[WC] hexagonal ZrP (space group P63/mmc): DOS within ~0.4 eV of EF = 0.309 states/eV per atom
[HSEsol] Ti5Rh3 (space group Im-3m, no. 229), neutral Rh-on-Ti antisite defect (Rh_Ti) (next to 8 Ti), 32-site supercell: DOS within ~0.4 eV of EF = 0.705 states/eV per atom
[vdW-DF-cx] Hf2TaSe6, neutral missing Hf atom (V_Hf) in a sheet, 27-site supercell (remark: doubtful): DOS within ~0.4 eV of EF = 0.324 states/eV per atom
[r²SCAN] In3AlN3As (space group P3m1, no. 156): DOS within ~0.4 eV of EF = 0.064 states/eV per atom
[GGA-PBEsol] WAs2 (space group C2/m), Ga substituting for W, 1 in 12: DOS within ~0.4 eV of EF = 0.413 states/eV per atom
[v2-sregTM] La2ScPt3Si4 (space group P-4m2, no. 115), neutral Pt-on-Si antisite defect (Pt_Si) (site 2 of 3), 30-site supercell: DOS within ~0.4 eV of EF = 0.498 states/eV per atom
[HSE] Mo2GaC MAX phase: DOS within ~0.4 eV of EF = 0.430 states/eV per atom
[BEEF-vdW] A15 V3Sb, Ge incorporated on the Sb sublattice (Ge_Sb), 1 out of 8: DOS within ~0.4 eV of EF = 0.970 states/eV per atom